Computed values

[HSE06] SnTeSe4 (space group #10): calculated band gap = 0.2 eV
[r2SCAN] La2FeRuAs2O2 (space group #115): compression modulus = 95 GPa